## trirutile-type nickel tantalate, temperature: 300
Boltzmann equation in r2SCAN+U results
remark: without scattering by spins
r2SCAN+U direction-averaged lattice thermal conductivity κ_L at room temperature: 6.50 W/(m·K)

## Mg₈Ni₅O₁₄ (space group P1̄), temperature: 300
Boltzmann equation in r2SCAN+U results
remark: without scattering by spins
r2SCAN+U direction-averaged lattice thermal conductivity κ_L at room temperature: 10.68 W/(m·K)
lattice thermal conductivity along the least conductive direction at room temperature (BTE, r2SCAN+U): 10.06 W/(m·K)
κ_lat anisotropy ratio (max/min) at room temperature from BTE calculations using r2SCAN with a Hubbard U correction: 1.12

## Ti5V2O13 (space group P-1), temperature: 300
Boltzmann equation in r2SCAN+U results
remark: without scattering by spins
r2SCAN+U direction-averaged lattice thermal conductivity κ_L at room temperature: 4.04 W/(m·K)
lattice thermal conductivity along the least conductive direction at room temperature (BTE, r2SCAN+U): 3.48 W/(m·K)
κ_lat anisotropy ratio (max/min) at room temperature from BTE calculations using r2SCAN with a Hubbard U correction: 1.37

## Mg₄NiO₅ (space group P6₃/mmc), temperature: 300
Boltzmann equation in r2SCAN+U results
remark: without scattering by spins
r2SCAN+U direction-averaged lattice thermal conductivity κ_L at room temperature: 19.0 W/(m·K)
lattice thermal conductivity along the least conductive direction at room temperature (BTE, r2SCAN+U): 12.60 W/(m·K)
κ_lat anisotropy ratio (max/min) at room temperature from BTE calculations using r2SCAN with a Hubbard U correction: 1.76

## delafossite CuCoO2 (space group R-3m), temperature: 300
Boltzmann equation in r2SCAN+U results
r2SCAN+U direction-averaged lattice thermal conductivity κ_L at room temperature: 115.1 W/(m·K)
lattice thermal conductivity along the least conductive direction at room temperature (BTE, r2SCAN+U): 106.55 W/(m·K)
κ_lat anisotropy ratio (max/min) at room temperature from BTE calculations using r2SCAN with a Hubbard U correction: 1.12
r2SCAN+U BTE mode-averaged phonon linewidth normalized by frequency at room temperature: 1.45 %
coherence fraction κ_C/κ_L at room temperature (r2SCAN+U, BTE): 0.07 %

## Ba₄Mn₃O₁₀ (space group Cmce), temperature: 300
Boltzmann equation in r2SCAN+U results
remark: without scattering by spins
r2SCAN+U direction-averaged lattice thermal conductivity κ_L at room temperature: 3.15 W/(m·K)
lattice thermal conductivity along the least conductive direction at room temperature (BTE, r2SCAN+U): 2.36 W/(m·K)
κ_lat anisotropy ratio (max/min) at room temperature from BTE calculations using r2SCAN with a Hubbard U correction: 1.75

## spinel zinc cobaltite, temperature: 300
Boltzmann equation in r2SCAN+U results
r2SCAN+U direction-averaged lattice thermal conductivity κ_L at room temperature: 61.5 W/(m·K)
lattice thermal conductivity along the least conductive direction at room temperature (BTE, r2SCAN+U): 61.52 W/(m·K)
κ_lat anisotropy ratio (max/min) at room temperature from BTE calculations using r2SCAN with a Hubbard U correction: 1.00
r2SCAN+U BTE mode-averaged phonon linewidth normalized by frequency at room temperature: 0.31 %
coherence fraction κ_C/κ_L at room temperature (r2SCAN+U, BTE): 1.14 %

## MnSnSiO6 (space group P312), temperature: 300
Boltzmann equation in r2SCAN+U results
remark: without scattering by spins
r2SCAN+U direction-averaged lattice thermal conductivity κ_L at room temperature: 33.6 W/(m·K)
lattice thermal conductivity along the least conductive direction at room temperature (BTE, r2SCAN+U): 33.03 W/(m·K)
κ_lat anisotropy ratio (max/min) at room temperature from BTE calculations using r2SCAN with a Hubbard U correction: 1.03